Task: estimate the HSE06 result for a (010) surface slab of BaRh2In5 (~8 Å thick, indexed on the ordered crystal's axes).
Answer: theoretical band gap 0.0 eV

Task: estimate the r²SCAN+rVV10 result for a neutral Zr vacancy (5-fold site) in Zr2N2O [C2/m] (30-atom cell, from the pure elements).
Answer: defect formation energy 11.0 eV

Task: estimate the PBEsol result for the Fe5Ir(101) surface [No. 123] (film thickness 10.7 Å).
Answer: magnetic moment 2.1 μ_B/atom

Task: estimate the MACE-MPA-0 (machine-learned potential) result for a neutral Ni-on-Pd antisite (Ni_Pd) in TiPdNiSn [No. 216] (pure-element reservoirs, 32-atom supercell).
Answer: defect formation energy 0.3 eV